compound  system  method  mean bond length ⟨d(N–host)⟩ in the adatom configuration [Å]  average bond length between N in the topmost layer and the host atoms [Å]
clean Si(001) 2×1  reaction N (adatom) + Si (top layer) → N (top layer) + Si (adatom) (incorporation of an adatom), A = 2.36 nm² per surface cell  r2SCAN+rVV10  1.65  1.81